Computed values

We ran RPBE on a single Ti adatom on Cu(100) under 3% of biaxial compression (remark: the same calculation in r2SCAN+rVV10 missed its lab check on metal adatoms) and found that its adsorption energy referenced to the isolated gas-phase atom (negative if bound) is -3.101 eV.